Within DFT-PBE, Ti12In2TlSn (space group P-6m2) (+0.75% [0001] uniaxial strain) (remark: doubtful: it includes the strain energy of another functional's geometry) is found to have an E_strain of -1.614 meV/atom.

Within PET-MAD-S 1.6 (machine-learned potential), ZnIn2SiO6 (space group R-3) (+3% biaxial strain in the (0001) plane, other dimensions held) is found to have an E_strain of 26.40 meV/atom and an average in-plane stress (tensile positive) of 12.65 GPa.

Within PET-OMat-S (machine-learned potential), Cd2ZnS2Se (space group P3m1) (applied [0001]–[1-100] shear of +2.25%) is found to have an E_strain of 0.694 meV/atom and a shear component of the stress tensor of 0.393 GPa.

Within DFT-PBE, LiCuMn2O4 (space group P-1) (-3.6% equibiaxial strain in (001)) (remark: doubtful: the cells may differ in a second way, such as a distortion that only some of them made, so their differences needn't come from the stated change) is found to have an E_strain of 20.69 meV/atom and an average in-plane stress (tensile positive) of -7.427 GPa.

TaNbO5 (space group P2/m) (applied [010]–[100] shear of +3.38%) was studied in PET-MAD-S 1.6 (machine-learned potential), where its E_strain equals 0.211 meV/atom and its shear component of the stress tensor equals 1.833 GPa.

Ga6N5P (space group Cm) (ε_biax = +4.5% in the (001) plane, all other strains zero) was studied in MACE-MPA-0 (machine-learned potential), where its E_strain equals 38.47 meV/atom and its average in-plane stress (tensile positive) equals 9.503 GPa.

Within SevenNet-l3i5 (machine-learned potential), W2Ni3Si (space group P63/mmc) (-0.5% uniaxial strain along [0001]) is found to have an E_strain of 0.275 meV/atom and a uniaxial stress (tension positive) of -1.455 GPa.

Within DFT-PBE, NbAsO5 (space group P4/nmm) (+1% [110] uniaxial strain) is found to have an E_strain of 0.533 meV/atom and a uniaxial stress (tension positive) of 1.327 GPa.

A two-dimensional (2D) nanosheet of ordered NbSeS0.5Te0.5 (uniaxial strain of -1% in the sheet plane, transverse to the shortest primitive vector) was studied in MACE-MPA-0 (machine-learned potential), where its E_strain equals 0.763 meV/atom and its 2D uniaxial stress σ (positive in tension) equals -0.693 N/m.

t-HfO2 (+2% equibiaxial strain in (001)) was studied in DFT-PBE, where its E_strain equals 14.97 meV/atom and its average in-plane stress (tensile positive) equals 10.56 GPa.

Within DFT-PBE, wurtzite MgTe (space group P63mc) (-4.5% biaxial strain in the (0001) plane) is found to have an E_strain of 28.03 meV/atom and an average in-plane stress (tensile positive) of -2.982 GPa.

ZrBr4 (space group P2/c) (+3% equibiaxial strain in (001)) was studied in rev-vdW-DF2, where its E_strain equals 2.933 meV/atom and its average in-plane stress (tensile positive) equals 0.480 GPa.